Relaxed structures from a DFT study of these cases:
- Si on N's site with added H near the interface of Si3N4 on the polar faces of GaN
- Si on N's site near the interface of Si3N4 on the polar faces of GaN

They can include metastable forms and reference structures, such as a clean host or a free molecule. Learned potentials proposed many of the starting structures, and made any amorphous part.

A periodic cell (Ga75H21N145Si51, charge +4, net moment 1 μB), relaxed in r2SCAN:
292
Lattice="11.4786 0 0 -0.4415 11.4701 0 -0.2932 -0.2245 23.9293" pbc="T T T"
H 7.166 10.312 0.002
N 10.162 1.234 0.424
N 0.037 6.628 0.526
N 9.18 4.401 0.67
N 10.53 9.639 0.73
N 6.985 1.968 0.787
N 3.842 2.716 0.835
N 0.759 3.571 0.826
N 6.129 4.983 0.753
N 3.071 5.765 0.836
N 2.182 8.857 0.771
N 4.299 11.096 0.778
N 8.292 7.355 0.903
N 5.258 8.078 0.87
N 1.681 0.462 0.995
N 7.399 10.406 0.982
Ga 8.722 2.51 1.233
Ga 1.8 7.019 1.31
Ga 10.122 7.828 1.29
Ga 0.828 10.101 1.331
Ga 9.207 10.978 1.258
Ga 6.536 0.281 1.444
Ga 0.319 1.755 1.376
Ga 5.701 3.186 1.4
Ga 10.94 4.88 1.387
Ga 7.841 5.558 1.433
Ga 4.759 6.262 1.396
Ga 3.466 0.933 1.478
Ga 2.583 4.089 1.451
Ga 6.989 8.619 1.527
Ga 3.926 9.334 1.472
N 9.2 10.954 3.241
N 0.355 1.729 3.328
N 8.792 2.506 3.257
N 10.968 4.805 3.301
N 1.719 7.089 3.296
N 10.111 7.84 3.265
N 0.826 10.133 3.291
N 6.526 0.201 3.396
N 3.466 0.943 3.406
N 5.651 3.259 3.363
N 2.572 3.996 3.394
N 7.874 5.541 3.354
N 4.824 6.315 3.37
N 6.994 8.622 3.437
N 3.909 9.363 3.393
Ga 7.009 1.998 3.949
Ga -0.02 6.572 3.91
Ga 8.332 7.33 3.939
Ga 10.509 9.667 3.854
Ga 1.679 0.446 3.982
Ga 10.071 1.235 3.971
Ga 3.906 2.741 4.023
Ga 0.81 3.51 3.98
Ga 9.211 4.268 3.956
Ga 6.107 5.028 4.005
Ga 3.04 5.8 3.954
Ga 5.23 8.08 4.039
Ga 2.13 8.847 3.976
Ga 7.45 10.431 3.982
Ga 4.349 11.145 4.047
N -0.013 6.517 5.845
N 10.504 9.685 5.808
N 10.084 1.232 5.942
N 7.004 1.985 5.924
N 0.822 3.483 5.94
N 9.222 4.282 5.917
N 3.047 5.78 5.926
N 8.325 7.343 5.896
N 2.118 8.85 5.939
N 7.453 10.424 5.948
N 1.675 0.429 5.962
N 3.904 2.72 5.976
N 6.13 5.027 5.956
N 5.228 8.095 5.984
N 4.334 11.146 5.992
Ga 10.129 7.827 6.284
Ga 10.993 4.766 6.545
Ga 7.896 5.56 6.535
Ga 1.733 7.044 6.548
Ga 7.006 8.638 6.544
Ga 0.777 10.111 6.519
Ga 6.55 0.212 6.586
Ga 3.441 0.945 6.603
Ga 0.368 1.718 6.599
Ga 8.752 2.508 6.565
Ga 5.676 3.241 6.578
Ga 2.587 4.006 6.583
Ga 4.801 6.293 6.58
Ga 3.883 9.36 6.592
Ga 9.206 10.926 6.587
N 8.722 2.577 8.524
N 5.662 3.247 8.538
N 11.025 4.724 8.521
N 7.931 5.641 8.488
N 4.839 6.286 8.538
N 1.84 7.004 8.515
Si 10.712 8.378 8.461
N 6.98 8.683 8.506
N 3.849 9.351 8.543
N 0.55 9.79 8.525
N 6.504 0.218 8.557
N 3.396 0.913 8.569
N 0.369 1.693 8.59
N 2.595 3.98 8.555
N 9.134 11.061 8.577
Ga 9.216 4.347 9.136
Ga 5.21 8.089 9.137
Ga 10.029 1.358 9.208
Ga 6.979 1.995 9.187
Ga 3.908 2.72 9.213
Ga 6.161 5.018 9.156
Ga 3.113 5.728 9.21
Ga 0.177 6.37 9.219
Ga 8.214 7.41 9.183
Ga 2.139 8.779 9.249
Ga 7.395 10.455 9.208
Ga 4.299 11.124 9.185
Ga 1.685 0.489 9.32
Ga 0.869 3.465 9.251
Ga 10.318 10.143 9.75
N 9.209 4.356 11.057
N 6.165 4.987 11.109
N -0.028 6.61 11.096
N 8.364 7.399 11.057
N 5.255 8.05 11.073
N 4.275 11.083 11.119
N 1.701 0.4 11.248
N 10.049 1.259 11.157
N 6.993 1.968 11.154
N 3.905 2.735 11.172
N 0.84 3.511 11.249
N 3.031 5.777 11.163
N 2.132 8.826 11.196
N 7.44 10.42 11.184
N 10.529 9.854 11.606
Ga 6.463 0.172 11.727
Ga 8.757 2.591 11.716
Ga 10.962 4.839 11.703
Ga 7.886 5.628 11.742
Ga 4.824 6.252 11.715
Ga 6.996 8.617 11.73
Ga 5.673 3.218 11.772
Ga 10.115 7.916 11.754
Ga 3.935 9.276 11.767
Ga 3.486 0.945 11.872
Ga 0.34 1.701 11.874
Ga 2.624 4.022 11.924
Ga 1.713 7.035 11.858
Ga 0.966 10.109 12.116
Ga 9.053 11.092 12.071
H 3.618 1.071 13.441
H 0.244 1.483 13.407
N 6.128 0.035 13.564
N 8.934 2.954 13.569
N 10.791 5.189 13.61
N 8.076 5.777 13.649
N 5.011 6.099 13.613
N 10.01 7.798 13.638
N 6.99 8.28 13.6
N 2.992 4.228 13.841
N 1.426 7.097 13.766
N 4.067 8.675 13.75
N 5.593 3.128 13.893
N 9.039 0.003 13.998
H -0.028 4.517 14.04
N 1.584 9.796 13.989
H 6.575 3.375 14.083
Si 9.142 4.574 14.112
H 4.266 9.611 14.14
Si 8.41 7.42 14.168
Si 5.504 7.613 14.212
Si -0.211 6.823 14.29
Si 4.612 4.646 14.39
H 0.468 2.661 14.479
Si 2.403 8.318 14.514
Si 5.662 1.346 14.619
H 9.346 10.978 14.557
Si 6.967 11.176 14.655
Si 8.846 1.737 14.756
N 0.549 3.416 15.163
N 7.279 1.377 15.334
Si 2.146 3.95 15.316
Si 0.901 10.592 15.272
N 1.535 0.804 15.505
N 10.676 10.648 15.683
N 9.197 4.322 15.775
N 4.668 0.497 15.902
N 10.117 1.843 15.928
N 3.327 2.789 15.91
N 5.7 7.643 15.916
N 8.477 7.863 15.864
N 6.583 10.166 15.939
N -0.382 6.786 16.028
N 4.741 4.835 16.111
Si 10.615 3.467 16.203
N 2.817 8.032 16.189
Si -0.091 0.804 16.299
Si 3.034 1.169 16.269
H 9.023 5.104 16.395
N 1.963 5.284 16.417
Si 7.046 8.581 16.459
Si 9.808 7.582 16.913
Si 4.39 7.936 16.92
N 1.291 10.021 16.901
Si 5.279 10.87 16.939
Si 4.589 3.361 17.02
H 6.465 2.075 17.097
Si 3.461 5.414 17.219
Si 0.498 5.762 17.178
Si -0.362 10.19 17.309
N 4.246 9.59 17.529
N -0.385 4.211 17.632
Si 2.513 9.167 17.619
N 5.719 2.36 17.738
H 6.818 6.035 17.843
N 2.602 1.351 17.919
N 10.304 8.912 17.949
N -0.123 0.313 18.013
N 9.405 6.427 18.098
N 4.085 6.703 18.117
N 6.86 0.116 18.182
N 3.501 3.994 18.195
N 7.088 8.759 18.164
H 1.964 0.646 18.267
N 0.608 6.752 18.601
H 8.741 2.139 18.673
Si 7.933 5.982 18.802
Si 7.379 10.352 18.891
Si 2.677 2.715 18.951
N 9.653 2.2 19.12
Si 10.068 3.88 19.069
Si 5.925 1.259 19.176
N 8.365 4.417 19.342
N 2.12 8.842 19.342
Si 10.363 0.678 19.42
Si 10.572 6.505 19.387
N 8.986 10.666 19.504
Si 6.511 8.118 19.731
Si 10.114 9.291 19.654
Si 4.288 6.278 19.845
Si 1.614 7.262 19.947
N 4.988 -0.082 19.961
N 1.318 3.015 19.986
N 3.836 2.283 20.108
N 10.942 4.97 20.088
N 5.43 4.888 20.157
N 2.574 5.848 20.266
N 7.505 6.851 20.257
N 9.902 7.765 20.328
N 4.903 7.919 20.289
N 6.649 9.746 20.327
N 6.412 2.462 20.383
Si 7.127 4.026 20.438
N 2.147 0.311 20.491
Si 1.139 4.649 20.615
N -0.021 9.875 20.61
Si 1.723 10.054 20.581
Si 3.779 0.723 20.792
Si 4.907 3.354 20.76
Si 4.79 9.723 20.812
N 10.99 0.923 21.133
Si 1.128 1.575 21.052
H -0.384 10.69 21.122
Si 8.698 7.365 21.48
H 0.175 8.223 21.525
N 0.712 7.355 21.56
N 3.139 9.873 21.684
Si 7.272 10.089 21.922
N 8.363 0.285 22.141
N 7.357 4.303 22.172
N 0.794 4.811 22.325
N 8.219 8.743 22.333
N 4.509 3.633 22.41
N 9.552 6.016 22.36
N 5.538 10.139 22.415
H 7.555 0.83 22.469
N 4.069 0.931 22.473
Si 9.796 1.263 22.471
N 10.117 3.031 22.507
N 1.654 2.238 22.571
H 5.479 6.122 22.551
Si -0.157 6.221 22.634
Si 8.964 4.394 22.824
Si 5.781 4.727 22.933
Si 3.436 2.402 23.042
Si 0.368 3.339 23.03
Si 4.061 10.823 22.952
H 10.136 9.38 23.638
H 1.968 8.619 23.678
H 7.93 7.288 23.822
H 5 7.904 23.778

A periodic cell (Ga75H21N145Si51, charge +2, net moment 1 μB), relaxed in r2SCAN:
292
Lattice="11.4786 0 0 -0.4415 11.4701 0 -0.2932 -0.2245 23.9293" pbc="T T T"
H 7.125 10.326 0.005
N 10.141 1.229 0.428
N 0.017 6.605 0.535
N 9.166 4.39 0.672
N 6.102 4.97 0.749
N 1.664 0.421 0.835
N 6.965 1.961 0.782
N 3.815 2.7 0.833
N 0.745 3.545 0.824
N 2.141 8.841 0.81
N 10.505 9.618 0.778
N 4.273 11.081 0.778
N 3.029 5.761 0.857
N 8.261 7.332 0.893
N 5.219 8.068 0.864
N 7.368 10.399 0.986
Ga 8.709 2.495 1.215
Ga 9.174 10.98 1.22
Ga 0.382 1.669 1.337
Ga 1.764 7.016 1.346
Ga 10.095 7.787 1.256
Ga 0.832 10.171 1.321
Ga 6.483 0.279 1.429
Ga 3.351 0.895 1.444
Ga 5.662 3.166 1.385
Ga 2.56 4.069 1.448
Ga 10.931 4.845 1.395
Ga 7.814 5.532 1.428
Ga 4.726 6.247 1.386
Ga 6.954 8.6 1.5
Ga 3.886 9.331 1.48
N 8.763 2.493 3.243
N 0.337 1.722 3.321
N 10.943 4.805 3.318
N 7.841 5.521 3.349
N 1.671 7.088 3.339
N 10.06 7.802 3.275
N 9.162 10.932 3.271
N 6.481 0.198 3.379
N 3.425 0.934 3.404
N 5.621 3.246 3.352
N 2.544 3.991 3.396
N 4.784 6.304 3.361
N 6.953 8.595 3.41
N 3.86 9.357 3.405
N 0.772 10.108 3.367
Ga 10.472 9.616 3.623
Ga 10.069 1.253 3.937
Ga 6.98 1.991 3.936
Ga 7.374 10.406 3.94
Ga 1.646 0.439 4
Ga 3.872 2.723 4.013
Ga 0.786 3.49 3.98
Ga 9.183 4.253 3.953
Ga 6.065 5.013 3.992
Ga 3.002 5.792 3.962
Ga -0.059 6.563 3.961
Ga 8.279 7.306 3.951
Ga 5.182 8.068 4.026
Ga 2.087 8.847 4.034
Ga 4.299 11.151 4.044
N 10.087 1.249 5.901
N 6.989 1.981 5.914
N 0.806 3.47 5.941
N 9.198 4.27 5.911
N 6.077 5.018 5.936
N 3 5.797 5.933
N -0.046 6.509 5.908
N 8.265 7.305 5.884
N 7.375 10.4 5.883
N 1.649 0.41 5.984
N 3.879 2.733 5.966
N 5.185 8.085 5.96
N 2.085 8.879 5.989
N 4.302 11.156 5.99
Ga 7.834 5.517 6.533
Ga 10.028 7.598 6.548
Ga 6.949 8.617 6.544
Ga 9.062 11.026 6.477
Ga 6.506 0.217 6.583
Ga 3.424 0.97 6.626
Ga 0.376 1.71 6.632
Ga 8.734 2.503 6.571
Ga 5.65 3.237 6.578
Ga 2.566 4.017 6.593
Ga 10.978 4.726 6.572
Ga 4.759 6.292 6.586
Ga 1.711 7.079 6.588
Ga 3.878 9.369 6.606
N 10.432 9.532 6.607
Ga 0.84 10.147 6.773
Si 9.757 9.33 8.283
N 9.019 10.95 8.444
N 6.502 0.243 8.544
N 8.772 2.504 8.522
N 5.694 3.28 8.526
N 11.007 4.786 8.52
N 7.892 5.603 8.47
N 4.778 6.293 8.534
N 1.743 7.121 8.532
N 6.907 8.663 8.49
N 3.944 9.382 8.542
N 3.493 1.047 8.578
N 0.389 1.714 8.608
N 2.574 4.029 8.553
N 1.087 10.268 8.722
Ga 8.322 7.422 9.034
Ga 9.212 4.321 9.11
Ga -0.04 6.612 9.084
Ga 10.081 1.217 9.194
Ga 6.996 2.01 9.183
Ga 3.941 2.811 9.223
Ga 6.142 5.051 9.151
Ga 3.017 5.797 9.208
Ga 5.214 8.072 9.152
Ga 7.313 10.431 9.219
Ga 4.306 11.178 9.189
Ga 0.839 3.517 9.25
Ga 2.275 8.85 9.275
Ga 1.81 0.572 9.363
Ga -0.291 9.698 9.905
N 9.224 4.362 11.027
N -0.049 6.696 11.018
N 8.414 7.432 10.969
N 10.086 1.24 11.122
N 7.017 1.986 11.146
N 6.176 5.026 11.093
N 3.017 5.832 11.147
N 5.269 8.064 11.081
N 4.304 11.121 11.124
N 3.939 2.811 11.176
N 0.845 3.554 11.237
N 2.172 8.875 11.234
N 7.469 10.415 11.168
N 1.779 0.494 11.346
Ga 10.979 4.903 11.637
Ga 6.507 0.185 11.734
Ga 8.799 2.585 11.684
Ga 7.912 5.66 11.686
Ga 4.818 6.267 11.717
Ga 7.032 8.6 11.701
N 10.7 9.838 11.705
Ga 5.713 3.261 11.792
Ga 1.697 7.082 11.836
Ga 10.116 7.925 11.797
Ga 3.986 9.31 11.797
Ga 3.562 1.033 11.895
Ga 0.363 1.747 11.882
Ga 2.623 4.081 11.94
Ga 9.141 11.051 11.971
Ga 1.093 10.2 12.253
H 0.161 1.537 13.406
H 3.86 1.174 13.477
N 8.978 2.949 13.533
N 6.129 -0.008 13.553
N 10.83 5.205 13.567
N 8.11 5.774 13.6
N 5.034 6.101 13.604
N 7.015 8.267 13.58
N 1.419 7.155 13.749
N 10.014 7.798 13.665
N 2.97 4.282 13.805
N 4.101 8.678 13.764
N 9.05 -0.005 13.95
N 5.611 3.151 13.864
H 0.018 4.528 13.979
H 6.576 3.401 14.108
Si 9.18 4.573 14.062
N 1.69 9.841 14.061
Si 8.417 7.405 14.167
Si 5.529 7.602 14.204
H 4.302 9.606 14.168
Si -0.191 6.829 14.291
Si 4.578 4.649 14.366
H 0.467 2.654 14.461
Si 2.438 8.318 14.525
H 9.35 10.972 14.506
Si 5.602 1.329 14.575
Si 6.978 11.18 14.637
Si 8.851 1.73 14.717
N 0.569 3.404 15.148
N 7.272 1.381 15.277
Si 2.193 3.903 15.276
Si 0.935 10.599 15.32
N 1.536 0.809 15.517
N 9.226 4.329 15.727
N 10.701 10.63 15.691
N 3.393 2.734 15.844
N 4.674 0.448 15.906
N 10.115 1.835 15.908
N 5.717 7.641 15.911
N 8.482 7.843 15.866
N 6.609 10.167 15.932
N -0.367 6.777 16.029
N 4.729 4.83 16.093
Si 10.632 3.459 16.172
N 2.829 8.02 16.199
Si -0.092 0.798 16.293
Si 3.043 1.175 16.285
H 9.041 5.105 16.349
N 1.969 5.248 16.405
Si 7.058 8.581 16.455
Si 9.82 7.571 16.91
Si 4.405 7.913 16.922
N 1.309 10.022 16.943
Si 5.287 10.855 16.928
Si 4.56 3.335 16.988
H 6.442 2.052 17.075
Si 3.465 5.386 17.211
Si 0.517 5.737 17.168
Si -0.354 10.187 17.322
N 4.27 9.564 17.542
N 11.082 4.198 17.618
Si 2.535 9.152 17.633
N 5.711 2.349 17.726
H 6.818 6.035 17.84
N 2.609 1.343 17.928
N -0.14 0.31 18.011
N 10.312 8.902 17.951
N 9.407 6.419 18.094
N 4.089 6.683 18.116
N 6.866 0.108 18.18
N 3.511 3.991 18.201
N 7.096 8.754 18.163
H 2.07 0.596 18.34
N 0.616 6.733 18.601
H 8.738 2.128 18.657
Si 7.933 5.978 18.798
Si 2.682 2.72 18.934
Si 7.38 10.347 18.891
N 9.64 2.192 19.122
Si 10.064 3.871 19.055
Si 5.922 1.258 19.158
N 8.359 4.412 19.339
Si 10.36 0.672 19.418
Si 10.574 6.495 19.379
N 2.126 8.828 19.356
N 8.986 10.655 19.511
Si 6.507 8.11 19.726
Si 10.117 9.28 19.655
Si 4.287 6.259 19.838
N 4.984 -0.087 19.959
N 1.305 3.011 19.961
Si 1.617 7.249 19.954
N 3.818 2.282 20.12
N 10.934 4.96 20.082
N 5.435 4.884 20.179
N 2.575 5.84 20.28
N 7.503 6.847 20.253
N 9.908 7.754 20.327
N 4.902 7.908 20.287
N 6.645 9.738 20.326
N 6.406 2.455 20.378
Si 7.115 4.023 20.432
N 2.147 0.3 20.505
Si 1.135 4.635 20.608
N -0.022 9.87 20.611
Si 1.723 10.046 20.593
Si 3.779 0.724 20.792
Si 4.899 3.348 20.757
Si 4.785 9.717 20.81
Si 1.133 1.58 21.043
N 10.99 0.923 21.13
H -0.38 10.69 21.118
Si 8.697 7.36 21.469
H 0.171 8.218 21.529
N 0.712 7.353 21.573
N 3.139 9.856 21.69
Si 7.265 10.079 21.92
N 8.361 0.273 22.137
N 7.355 4.293 22.173
N 0.778 4.81 22.321
N 8.217 8.735 22.335
H 7.55 0.825 22.442
N 4.504 3.624 22.412
N 9.544 6.013 22.365
N 5.533 10.134 22.418
N 4.074 0.926 22.472
Si 9.797 1.254 22.466
N 1.666 2.277 22.535
N 10.111 3.023 22.509
H 5.483 6.119 22.56
Si -0.164 6.215 22.629
Si 8.96 4.384 22.821
Si 5.771 4.716 22.923
Si 3.417 2.391 23.035
Si 0.373 3.333 23.027
Si 4.043 10.813 22.952
H 1.917 8.609 23.717
H 10.136 9.374 23.682
H 7.904 7.256 23.81
H 4.944 7.899 23.773

A periodic cell (Ga75H21N145Si51, charge +1, net moment 2 μB), relaxed in r2SCAN:
292
Lattice="11.4786 0 0 -0.4415 11.4701 0 -0.2932 -0.2245 23.9293" pbc="T T T"
H 7.201 10.341 0.006
N 10.157 1.233 0.434
N 0.029 6.624 0.535
N 9.179 4.396 0.671
N 1.684 0.434 0.829
N 6.988 1.964 0.795
N 3.835 2.711 0.834
N 0.76 3.558 0.826
N 6.122 4.977 0.751
N 3.056 5.769 0.848
N 2.165 8.857 0.804
N 10.532 9.636 0.763
N 4.299 11.092 0.782
N 8.292 7.352 0.911
N 5.248 8.078 0.872
N 7.406 10.412 0.993
Ga 8.733 2.494 1.239
Ga 0.398 1.675 1.347
Ga 1.788 7.029 1.33
Ga 10.126 7.837 1.314
Ga 9.22 10.976 1.286
Ga 6.52 0.277 1.448
Ga 3.369 0.9 1.446
Ga 5.685 3.17 1.396
Ga 10.944 4.862 1.392
Ga 7.837 5.549 1.427
Ga 4.748 6.26 1.395
Ga 0.84 10.181 1.352
Ga 2.579 4.081 1.45
Ga 6.981 8.623 1.516
Ga 3.908 9.339 1.481
N 0.352 1.732 3.328
N 8.791 2.498 3.264
N 10.961 4.809 3.31
N 7.863 5.526 3.346
N 1.706 7.092 3.319
N 10.097 7.839 3.288
N 0.817 10.122 3.333
N 9.208 10.942 3.271
N 6.528 0.194 3.402
N 3.468 0.944 3.4
N 5.647 3.252 3.36
N 2.566 3.999 3.397
N 4.812 6.315 3.369
N 6.98 8.623 3.425
N 3.898 9.364 3.404
Ga 7.008 1.993 3.95
Ga -0.034 6.575 3.931
Ga 8.308 7.32 3.925
Ga 10.527 9.662 3.908
Ga 1.678 0.445 3.975
Ga 10.087 1.234 3.98
Ga 3.895 2.73 4.014
Ga 0.802 3.498 3.98
Ga 9.206 4.261 3.959
Ga 6.091 5.021 3.997
Ga 3.024 5.802 3.962
Ga 5.217 8.083 4.038
Ga 2.112 8.861 4.006
Ga 7.453 10.425 3.991
Ga 4.339 11.155 4.048
N 7.007 1.981 5.928
N 0.813 3.497 5.943
N 9.213 4.274 5.922
N 6.1 5.02 5.944
N 3.021 5.8 5.936
N -0.036 6.534 5.873
N 8.276 7.316 5.86
N 10.528 9.663 5.878
N 1.686 0.45 5.955
N 10.093 1.221 5.953
N 3.897 2.737 5.968
N 5.211 8.095 5.979
N 2.112 8.874 5.968
N 7.462 10.407 5.956
N 4.343 11.155 5.997
Ga 10.075 7.82 6.298
Ga 7.866 5.538 6.528
Ga 6.991 8.622 6.546
Ga 6.562 0.202 6.595
Ga 3.447 0.962 6.61
Ga 0.382 1.723 6.615
Ga 8.761 2.491 6.576
Ga 5.668 3.232 6.576
Ga 2.578 4.018 6.587
Ga 10.983 4.771 6.56
Ga 4.782 6.296 6.58
Ga 1.71 7.079 6.565
Ga 3.88 9.371 6.602
Ga 0.796 10.153 6.625
Ga 9.222 10.911 6.613
N 8.749 2.528 8.533
N 5.661 3.217 8.532
N 11.013 4.718 8.529
N 7.826 5.508 8.478
N 4.807 6.29 8.538
N 1.777 7.084 8.526
N 6.934 8.654 8.508
N 3.864 9.371 8.548
N 6.558 0.192 8.563
N 3.476 0.984 8.569
N 0.4 1.718 8.6
N 2.587 4.019 8.558
Si 10.13 8.015 8.584
N 0.86 10.218 8.611
N 9.212 10.987 8.587
Ga 9.203 4.313 9.137
Ga 5.172 8.1 9.146
Ga 10.077 1.296 9.209
Ga 6.995 1.977 9.188
Ga 3.91 2.75 9.22
Ga 6.092 4.971 9.163
Ga 3.066 5.781 9.206
Ga 0.162 6.376 9.233
Ga 8.031 7.253 9.194
Ga 2.117 8.881 9.247
Ga 7.461 10.414 9.208
Ga 4.329 11.147 9.177
Ga 1.764 0.489 9.299
Ga 0.866 3.467 9.257
Ga 10.629 9.991 9.529
N 9.202 4.358 11.059
N 6.144 4.989 11.112
N 3.016 5.809 11.149
N -0.031 6.614 11.109
N 8.321 7.378 11.07
N 5.245 8.059 11.08
N 4.285 11.102 11.116
N 10.065 1.269 11.151
N 6.997 1.972 11.157
N 3.905 2.77 11.174
N 2.14 8.848 11.203
N 7.45 10.411 11.177
N 1.741 0.45 11.284
N 0.837 3.53 11.25
N 10.579 9.843 11.496
Ga 6.481 0.168 11.724
Ga 8.77 2.581 11.713
Ga 10.958 4.845 11.705
Ga 4.808 6.261 11.72
Ga 10.108 7.94 11.725
Ga 6.985 8.623 11.736
Ga 5.672 3.221 11.794
Ga 7.868 5.609 11.759
Ga 3.935 9.297 11.77
Ga 3.511 0.982 11.877
Ga 0.359 1.715 11.875
Ga 2.613 4.058 11.939
Ga 1.709 7.065 11.859
Ga 9.111 11.059 11.975
Ga 0.972 10.142 12.102
H 0.205 1.514 13.407
H 3.792 1.135 13.457
N 6.11 -0.001 13.553
N 8.94 2.959 13.565
N 10.795 5.195 13.616
N 5.019 6.104 13.609
N 10.001 7.808 13.62
N 6.987 8.282 13.605
N 8.08 5.775 13.66
N 2.954 4.28 13.806
N 1.41 7.135 13.762
N 4.069 8.682 13.756
N 5.583 3.139 13.868
N 9.029 0.003 13.963
H -0.017 4.529 14.047
N 1.601 9.824 13.993
H 6.554 3.385 14.098
Si 9.149 4.574 14.114
H 4.273 9.617 14.144
Si 8.408 7.424 14.161
Si 5.5 7.608 14.212
Si -0.213 6.839 14.279
Si 4.561 4.649 14.366
H 0.453 2.65 14.469
Si 2.4 8.336 14.511
H 9.329 10.978 14.518
Si 5.587 1.327 14.583
Si 6.956 11.181 14.638
Si 8.828 1.728 14.737
N 0.555 3.396 15.161
N 7.248 1.378 15.292
Si 2.179 3.903 15.277
Si 0.903 10.598 15.278
N 1.52 0.806 15.511
N 10.675 10.637 15.687
N 3.375 2.732 15.847
N 9.203 4.319 15.775
N 4.654 0.447 15.907
N 10.099 1.834 15.92
N 5.7 7.644 15.918
N 8.478 7.865 15.86
N 6.589 10.169 15.934
N -0.384 6.789 16.022
N 4.715 4.829 16.093
Si 10.621 3.454 16.192
N 2.812 8.036 16.188
Si -0.102 0.799 16.294
Si 3.022 1.173 16.285
H 9.045 5.104 16.394
N 1.958 5.254 16.4
Si 7.045 8.586 16.452
Si 9.809 7.583 16.909
Si 4.384 7.922 16.92
N 1.294 10.025 16.912
Si 5.272 10.859 16.931
Si 4.543 3.335 16.987
H 6.428 2.056 17.071
Si 3.452 5.389 17.21
Si 0.507 5.749 17.162
Si -0.361 10.192 17.313
N 4.253 9.571 17.543
N 11.085 4.206 17.625
Si 2.517 9.163 17.621
N 5.697 2.351 17.723
H 6.815 6.037 17.838
N 2.592 1.347 17.929
N -0.142 0.311 18.012
N 10.306 8.91 17.951
N 9.4 6.427 18.092
N 4.072 6.689 18.111
N 6.858 0.113 18.178
N 3.497 3.994 18.199
N 7.091 8.76 18.16
H 2.051 0.604 18.345
N 0.61 6.744 18.594
H 8.736 2.136 18.675
Si 7.929 5.982 18.798
Si 2.672 2.724 18.938
Si 7.375 10.354 18.889
N 9.646 2.199 19.124
Si 10.066 3.879 19.061
Si 5.914 1.265 19.157
N 8.358 4.417 19.338
N 2.113 8.841 19.347
Si 10.362 0.678 19.426
Si 10.57 6.505 19.378
N 8.982 10.664 19.51
Si 6.505 8.116 19.726
Si 10.112 9.289 19.656
Si 4.282 6.267 19.834
Si 1.61 7.259 19.95
N 4.979 -0.078 19.955
N 1.299 3.019 19.965
N 3.817 2.288 20.117
N 10.932 4.972 20.082
N 5.431 4.891 20.168
N 2.569 5.85 20.276
N 7.5 6.851 20.25
N 9.901 7.762 20.323
N 4.898 7.914 20.281
N 6.642 9.745 20.323
N 6.404 2.463 20.372
Si 7.116 4.028 20.435
N 2.145 0.309 20.507
Si 1.131 4.645 20.614
N -0.026 9.88 20.609
Si 1.72 10.055 20.593
Si 3.778 0.73 20.796
Si 4.897 3.356 20.754
Si 4.783 9.726 20.81
N 10.991 0.926 21.136
Si 1.132 1.588 21.052
H -0.384 10.696 21.122
Si 8.695 7.363 21.472
H 0.169 8.226 21.527
N 0.708 7.36 21.566
N 3.139 9.867 21.685
Si 7.264 10.086 21.92
N 8.364 0.279 22.142
N 7.361 4.296 22.171
N 0.778 4.822 22.322
N 8.208 8.737 22.325
N 4.512 3.631 22.409
N 9.546 6.017 22.361
N 5.533 10.14 22.411
H 7.56 0.822 22.479
N 4.08 0.933 22.472
Si 9.803 1.254 22.491
N 1.676 2.292 22.534
N 10.121 3.028 22.51
H 5.491 6.118 22.556
Si -0.163 6.228 22.641
Si 8.968 4.387 22.825
Si 5.781 4.719 22.93
Si 3.426 2.399 23.041
Si 0.381 3.343 23.034
Si 4.052 10.823 22.96
H 1.941 8.636 23.712
H 10.163 9.395 23.671
H 7.945 7.283 23.829
H 4.98 7.908 23.781
